(0001) surface of α-quartz SiO2 with 9.7 geminal silanols per nm², after 6.3 OH/nm² have been substituted by F, one impact of a neutral 50 eV Ar atom, incident along the normal, on a line that passes 0.42 Å from F at the top and 1.70 Å from H 0.1 Å below the top, slab at 0 K, depths below the host's highest atom, negative above it | r2SCAN molecular dynamics (remark: one trajectory, not a mean) | depth of the projectile (at 29.4 fs) -0.14 Å | depth of the projectile (at 39.9 fs) 0.33 Å | depth of the projectile (at 95.5 fs) 0.95 Å | depth of the projectile (at 131.1 fs) 0.38 Å | depth of the projectile (at 157.7 fs) -0.17 Å | depth of the projectile (at 210.6 fs) -1.30 Å
clean W(110) surface, one impact of a neutral 75 eV Ar atom, incident along the normal, aimed at a point 0.1 Å from the highest W atom, on a line that passes 0.10 Å from W at the top and 1.48 Å from W 2.1 Å below the top, slab at 0 K, depths below the host's highest atom, negative above it | r2SCAN molecular dynamics (remark: one trajectory, not a mean) | depth of the projectile (at 0.7 fs) -4.27 Å | depth of the projectile (at 4.1 fs) -3.62 Å | depth of the projectile (at 7.5 fs) -2.97 Å | depth of the projectile (at 10.9 fs) -2.32 Å | depth of the projectile (at 14.4 fs) -1.67 Å | depth of the projectile (at 18.5 fs) -1.17 Å
Br-Si(100)(2×1) with one Si-Br bond on each dimer atom, one impact of a neutral 25 eV He atom, incident along the normal, aimed at a point 0.1 Å from the highest Si atom, on a line that passes 0.77 Å from Br 2.1 Å above the top and 0.10 Å from Si at the top, slab at 0 K, depths below the host's highest atom, negative above it | r2SCAN molecular dynamics (remark: the slab is thin for this impact; one trajectory, not a mean) | depth of the projectile (at 11.2 fs) -2.28 Å | depth of the projectile (at 13.3 fs) -2.05 Å | depth of the projectile (at 35.7 fs) 1.44 Å | depth of the projectile (at 57.4 fs) 5.42 Å | depth of the projectile (at 82.3 fs) 9.89 Å | depth of the projectile (at 103.3 fs) 14.65 Å
rearranged amorphous Si3N4 with NH2 and NH groups, one impact of a neutral 5 eV O atom, incident along the normal, on a line that passes 1.12 Å from N 4.2 Å below the top and 0.41 Å from Si 5.2 Å below the top, slab at 0 K, depths below the host's highest atom, negative above it | r2SCAN molecular dynamics (remark: one trajectory, not a mean; a learned potential made the glass) | depth of the projectile (at 48.8 fs) 2.89 Å | depth of the projectile (at 56.3 fs) 3.51 Å | depth of the projectile (at 63.2 fs) 3.92 Å | depth of the projectile (at 67.4 fs) 4.01 Å | depth of the projectile (at 121.4 fs) 4.10 Å | depth of the projectile (at 193.4 fs) 4.10 Å